formula	symmetry	case	method	defect formation energy [eV]
orthorhombic Al5Sb3Te3	Pmm2	neutral point defect v(Al), aluminum-rich environment	r2SCAN	2.27
tetragonal ordered Ta0.5Nb0.5O2	I4_1/a	neutral point defect v(Ta), tantalum-rich environment	r2SCAN	2.08
hexagonal Ir3Sc5	P6_3/mcm	neutral point defect v(Ir), iridium-rich environment	r2SCAN	2.51
scheelite VLuO4	-	neutral point defect Va(O), oxygen-rich environment	r2SCAN	4.75
trigonal Zn2BaAs2	P-3m1	neutral point defect v(Zn), zinc-rich environment	r2SCAN	1.91
tetragonal SnTi2PbO6	P4mm	neutral point defect v(Pb), lead-rich environment	r2SCAN	2.29
Ag2HgSiSe4	Pmn21	neutral Ag vacancy, Ag-rich	r2SCAN	0.38
tetragonal Hf4MgN5	I4/m	neutral point defect v(N), nitrogen-rich environment	r2SCAN	4.21
orthorhombic InAsO4	Cmcm	neutral point defect v(O), oxygen-rich environment	HSE06	2.22
Sr2YNbO6	P21/c	neutral Nb vacancy, Nb-rich	r2SCAN	16.83
cubic WCoBa2O6	Fm-3m	neutral point defect v(O), oxygen-rich environment	r2SCAN	5.17
hexagonal Zn6Gd2Ge3	P-62m	neutral point defect v(Zn), zinc-rich environment	r2SCAN	0.36
Mg2CdO3	P-3m1	neutral O vacancy, O-rich	r2SCAN	4.39
trigonal ZrLaSbO6	P312	neutral point defect v(O), oxygen-rich environment	HSE06	3.92
weberite-type TaLa3O7	-	neutral point defect v(O), oxygen-rich environment	HSE06	6.35
cubic Sn2Ag3Si3P6	I-43m	neutral point defect v(Ag), silver-rich environment	r2SCAN	0.32